[PET-OMat-S (machine-learned potential)] Co1 Ni1 Zr4 [I422, No. 97]: elastic tensor component C44 = 25.29 GPa, VRH Poisson's ratio = 0.427, speed of sound (longitudinal, polycrystalline) = 4.203 km s⁻¹, polycrystalline shear wave velocity = 1.501 km s⁻¹, θD from elastic constants = 192.2 K